A-type lanthanum(III) oxide, Ge_La-H_i pair | DFT-HSE06 | pair binding energy for Ge_La^{•} + H_i^{•} ⇌ (Ge_La-H_i)^{••} (> 0 is attractive): 0.70 eV
C1 Rh3 Tm1 (#221), (100) surface plane, Rh2C-terminated, with TmRh beneath | DFT-r2SCAN | work function φ: 5.28 eV
MnPd3Pt2 (Cmmm), (001) surface, ending in MnPd2 over PdPt2 | DFT-r2SCAN | work function φ: 4.68 eV
C1 La1 O1 (#12), (11-1) surface plane, O-terminated, with C beneath, from the bulk band edges | DFT-r2SCAN | ionisation energy: 5.69 eV
Mg3CdTe4 (P-43m), Nd on Cd's site, in the growth that favours it most | r²SCAN+rVV10 with HSE06 band edges (remark: further charges may be stable) | formation energy (E_F = E_g/2): 1.25 eV
O1 P1 Y1 Zn1 (#166), (10-11) surface plane, Zn-terminated, with P and O beneath | DFT-r2SCAN | outward displacement of the outermost Zn atoms relative to the slab centre: -0.86 Å
α-aluminium oxide, Cl_O-Cl_O pair | DFT-HSE06 (remark: the host may rearrange around Cl_O(-1)) | pair binding energy for Fermi level at the conduction band minimum (> 0 is attractive): 0.90 eV
La0.5Lu1.5O3 (Ia-3), random alloy | DFT-HSE06 | calculated bandgap energy: 5.08 eV
Mg2 S1 Se2 Zn1 (#36), point defect Al_Zn, Δμ at the growth limit of lowest defect ΔH_f | r²SCAN with HSE06 band edges (remark: further charges may be stable) | E_form at the VBM (q = +1): -2.26 eV | E_form at the VBM (q = -1): 4.95 eV
In3 Y5 (#193), (10-11) surface plane, Y-terminated, with In beneath | DFT-r2SCAN | outward displacement of the outermost Y atoms relative to the slab centre: -0.52 Å
arsenic(III) selenide (#12), point defect V_Se, most favourable growth environment for this defect, position 4i, (x, y, z) = (0.47, 0, 0.71) | r²SCAN+rVV10 with HSE06 band edges (remark: further charges may be stable) | E_form at the VBM (q = +2): 0.17 eV | E_form at the VBM (q = +1): 0.83 eV | E_form at the VBM (q = 0): 1.20 eV
1T-vanadium(IV) selenide, point defect v_V^{×}, V-rich growth conditions | r²SCAN+rVV10 | formation energy E_f: 3.75 eV